Calculated properties

methylated amorphous SiO2 (a model of SiOCH), with 2.8 Si-CH3 and 1.4 OH per nm², carrying the product of O-H* + Ru(EtCp)2 → O-Ru(EtCp)* + EtCpH, H2 adsorbed, 1.45 nm² periodic slab, gas held at 10 Pa by transition-state theory on rev-vdW-DF2//r²SCAN+rVV10 (remark: not checked against measurements; one patch of a glass that a learned potential made; the precursor's own reaction is doubtful; the slab may have a lower form) => log10 of the equilibrium fractional coverage by the intact molecule at 250 °C, ignoring reactions -6.9